[DFT (PBEsol)] SbTeSe (P-1): mean distance to the nearest neighbour = 2.703 Å, mean distance from Se to its 3 nearest neighbours = 2.798 Å
[DFT (PBEsol)] ZnSiP2 (C2): elastic Debye temperature = 491.6 K [measured: ZnSiP2 (I-42d): Debye temperature 445.2 K (calorimetric, extrapolated to 0 K)]
[r²SCAN+SOC] Ca2In8Sn (Cmmm), Sr substituting for Ca, 1 in 6: density of states within about 0.4 eV of the Fermi level = 0.463 states/eV per atom
[DFT (r2SCAN)] Tl2TiO3 (Pnma), (100) surface plane, 6.3 Å thick film: surface energy = 0.33 J/m²